With r2SCAN + T-matrix and Boltzmann transport, we obtain for the Gd_Ga defect in rhombohedral ZnInGaO4 (indium gallium zinc oxide) [R3m] (ordered structure, neutral charge state, defect concentration 1×10²⁰ cm⁻³) (remark: this method missed its lab check; the real, disordered material conducts heat much less well) a mean phonon-defect scattering rate at 0.5 THz (force-constant perturbation only) of 0.0056 ns⁻¹, a mean phonon-defect scattering rate at 1 THz (force-constant perturbation only) of 0.099 ns⁻¹, a mean phonon-defect scattering rate at 1.5 THz (force-constant perturbation only) of 0.66 ns⁻¹, a mean phonon-defect scattering rate at 2 THz (force-constant perturbation only) of 6.0 ns⁻¹, a mean phonon-defect scattering rate at 3 THz (force-constant perturbation only) of 40 ns⁻¹ and a mean phonon-defect scattering rate at 4 THz (force-constant perturbation only) of 39 ns⁻¹.